At the transition-state theory on HSE06-D3(BJ)//r2SCAN+rVV10 level, the reaction O-P(NMe2)2* + H2O → O-P(NMe2)(OH)* + HNMe2 (co-reactant's ligand exchange; following O-H* + P(NMe2)3 → O-P(NMe2)2* + HNMe2; the grafted P is bonded to one O of the surface) on (101)-oriented alpha-cristobalite SiO<sub>2</sub> with a silanol number of 4.9 OH/nm2 (all single silanols) (A<sub>cell</sub> = 1.63 nm²) (remark: r2SCAN+rVV10 missed its lab check on barriers; a higher saddle may lie on the way; a lower path may exist) shows a log10 of the rate of crossing the barrier in s⁻¹ (from the gas at 1 Torr, per free site, 100 °C) of -12.0, a log10 of the rate of crossing the barrier in s⁻¹ (from the gas at 1 Torr, per free site, 200 °C) of -8.8, a log10 of the rate of crossing the barrier in s⁻¹ (from the gas at 1 Torr, per free site, 300 °C) of -6.7, a log10 of the rate of crossing the barrier in s⁻¹ (from the gas at 1 Torr, per free site, 400 °C) of -5.2, a log10 of the rate constant of crossing the barrier in s⁻¹ (from the adsorbed state, 100 °C) of -10.8 and a log10 of the rate constant of crossing the barrier in s⁻¹ (from the adsorbed state, 200 °C) of -5.6.